crystal & system & method & remark & energetically favored charge state with the Fermi level at the top of the valence band of amorphous InGaZnO4 [e] & defect charge state with the Fermi level at the conduction band edge of amorphous InGaZnO4 [e] \\
\hline
vacant O site with 2 N occupying 2 adjacent O sites, near the amorphous Al2O3/amorphous InGaZnO4 interface & 0.2 Å into the a-InGaZnO4 from interface 1 & TASK & one site in one model; shallow levels aren't counted; includes a wider rearrangement of the stack & 4 & 0.00 \\
an O vacancy with added 2 H near the interface of amorphous SiO2 on amorphous InGaZnO4 & 6.4 Å into the amorphous InGaZnO4 from interface 1 & HISS & one site in one model; shallow levels aren't counted; the passivant doesn't stay bonded at the defect; includes a wider rearrangement of the stack; its depth differs with its charge & 4 & 2 \\